First-principles data

monoclinic Ga2O3, Ag substitutional on Ga, charge 0, spin 1, on the Ga site with 6 O at a mean 2.00 Å, about Cs symmetry, nucleus: Ag with 6 O at 2.08 to 2.18 Å, part of the defect and with the most spin by r²SCAN on HSE06 geometries (remark: transition-metal guests' couplings missed their lab check; the orbital term is left out, and may be large) → axial ¹⁰⁷Ag hyperfine coupling b (A∥ = a + 2b) 2.68 MHz